r2SCAN predicts that the Ge_2O≡Ge• dangling bond with added SH, near the Al2O3/Ge(001) interface (distance from interface 1 0.8 Å, within Ge, upper (001) face adjoining Al2O3) (remark: one site in one model; this method missed its lab check) has a S-H bond length (charge state 0) of 1.349 Å, a harmonic S-H stretch wavenumber (charge state 0) of 2612 cm-1, an anharmonic S-H stretch wavenumber (charge state 0) of 2503 cm-1, a harmonic S-D stretch wavenumber (charge state 0) of 1875 cm-1 and an anharmonic S-D stretch wavenumber (charge state 0) of 1819 cm-1.